Within r2SCAN meta-GGA, Co2Ni (I41/amd, No. 141) is found to have a width of the hyperbolic frequency range of 0.00 eV and an average interband ε₂ between 800 and 2500 nm of 40.